Calculated properties

Task: estimate the DFT-PBEsol result for Zn<sub>3</sub>RhCa<sub>2</sub> (R-3m, rhombohedral).
Answer: density of states N(E) averaged over approximately E<sub>F</sub> ± 0.4 eV 0.588 states/eV per atom

Q: What does PET-OMat-S (machine-learned potential) give for Co4Ni3Pt2Cu (Cm)?
A: The compression modulus is 195 GPa.

Task: estimate the DFT-r2SCAN result for Sc<sub>3</sub>YGe<sub>8</sub> (C222, orthorhombic).
Answer: cell volume per atom 20 Å3/atom

Task: estimate the DFT-HSE06 result for Ga<sub>7</sub>P<sub>2</sub>As<sub>2</sub>Sb<sub>3</sub> (Cm, monoclinic).
Answer: computed energy gap between occupied and unoccupied states 0.165 eV